[a mean-field microkinetic model on rev-vdW-DF2 (worse than guessing on published processes)] thermal ALD of ZrSi2 on Si-terminated ZrSi2(021) (axes c < a < b) from ZrI4, then SiH3N(CH3)2, doses: 10 Pa for 2 s then 100 Pa for 10 s, with 5 s purges (remark: this model missed its lab check; some by-products' volatility is assumed; saturation is unsure, as dense layers rebuild the surface; self-limited growth, with solid C favoured): net GPC (Si, 400 °C) = 0.35 atoms/nm², net GPC (Zr, 400 °C) = 0.18 atoms/nm²
[a mean-field microkinetic model on r²SCAN+rVV10//rev-vdW-DF2 (worse than guessing on published processes)] thermal ALD of Ti5Si3 on Si/Ti-terminated Ti5Si3(0001) from Ti(C6H6)2, then SiH2Cl2, doses: 10 Pa for 2 s then 100 Pa for 10 s, with 5 s purges (remark: this model missed its lab check; growth from the precursor alone may be false; the model has no sink for the precursor's carbon, so any that stays limits growth; some by-products' volatility is assumed; etching; that may be false, as this functional puts deposition too far uphill; the amount may depend on the film's assumed reach): net GPC (Si, 400 °C) = -2.7 atoms/nm², net GPC (Ti, 400 °C) = -4.6 atoms/nm²